DFT results

* CdSn4Te5 (I4), (110) slab, 7.0 Å thick film: r²SCAN+SOC ionization energy 4.4 eV
* LaI3 (Cmcm), sheet, 1 layer: LDA ionization energy 6.3 eV
* MgSnAt4, neutral astatine vacancy (V(At)) (next to 1 Mg and 2 Sn) in a sheet, supercell size: 36 atoms: r²SCAN+rVV10 ionization energy 4.7 eV
* BaCuBi (P-6m2), (11-20) slab, 11.6 Å thick film: HISS ionization energy 3.6 eV
* LaAuSn (P63mc), (11-20) slab, 4.8 Å thick film: GGA-PBEsol ionization energy 3.7 eV
* Mg3SeTe2 (Cc), (010) slab, 6.7 Å thick film: mTASK ionization energy 5.9 eV
* MgHg2Te3 (Cmc21), (100) slab, 20.6 Å thick film: r²SCAN ionization energy 5.5 eV
* ZrSn4S2Se8 (Cm), two-dimensional structure, number of layers: 1: r²SCAN+D3(BJ) ionization energy 6.2 eV
* H3OBr, neutral bromine vacancy (V(Br)) in a sheet, supercell size: 35 atoms: HISS (remark: doubtful) ionization energy 4.5 eV
* ZnVO3 (Cmcm), (010) slab, 15.2 Å thick film: r²SCAN+rVV10 ionization energy 5.6 eV
* hafnium trisulphide (HfS3), two-dimensional structure: GGA-PBEsol ionization energy 5.9 eV
* HfZrTi2Se8, sheet: GAM ionization energy 5.2 eV
* ytterbium(III) fluoride (YbF3), (010)-oriented film, thickness ≈ 10 Å: GGA-PBEsol (remark: 4f levels left out) ionization energy 9.2 eV
* ordered Al0.8Ga0.2P0.6As0.4 (Cm), (010) slab, 7.8 Å thick film: r²SCAN ionization energy 5.8 eV
* copper metagermanate (CuGeO3), two-dimensional structure: HSE06 ionization energy 8.2 eV
* HgP2 (Pna21), (100) surface, 4.9 Å film: HISS ionization energy 5.3 eV
* SrLa2S2F4 (I4/mmm), (100) slab, 4.0 Å thick film: HISS ionization energy 6.6 eV
* ordered In0.5Al0.5Se (C2/c), (001) slab, 9.8 Å thick film: r²SCAN+rVV10 ionization energy 5.0 eV
* silver aluminium diselenide (AgAlSe2) (P42/m), (101) slab, 17.2 Å thick film: r²SCAN ionization energy 6.1 eV
* SrCuInSe3 (P21/m), (010) surface, 10.1 Å film: HISS+SOC ionization energy 6.0 eV
* AcFBrI (R3m), two-dimensional structure, number of layers: 1: TASK (remark: doubtful) ionization energy 7.1 eV
* titanium(II) bromide (TiBr2) (C2/m), two-dimensional structure, 3 ML: r²SCAN+rVV10+SOC ionization energy 4.5 eV
* LiSrAs (Pnma), (010) surface, 11.2 Å film: BEEF-vdW ionization energy 3.3 eV
* PbCd4Te5 (Imm2), (100) slab, 6.9 Å thick film: vdW-DF3-opt2 ionization energy 5.2 eV
* delta-Y4Zr3O12, (10-11) slab, 9.6 Å thick film: vdW-DF3-opt1 ionization energy 5.6 eV
* NaTaBr6 (C2/m), two-dimensional structure, 2 ML: LDA ionization energy 7.1 eV
* CdHg2ZnS4 (I-42m), (100) surface, 11.5 Å film: HSE06 ionization energy 7.0 eV
* ordered In0.25Al0.75N (R3m), (11-20) slab, 8.0 Å thick film: HSE06 ionization energy 5.8 eV
* indium orthotantalate (InTaO4) (C2/m), (001) slab, 19.9 Å thick film: HSE06 ionization energy 9.3 eV
* SrHOBr (P63mc), (11-20) surface, 10.4 Å film: HISS ionization energy 7.4 eV
* ordered HgSe0.5Te0.5 (P-4m2), (100) slab, 15.7 Å thick film: HISS+SOC ionization energy 5.4 eV
* Sr2GaSbP (P21/m), (010) slab, 4.4 Å thick film: HSE12 (remark: doubtful: this k-mesh is coarse for a metal) ionization energy 3.6 eV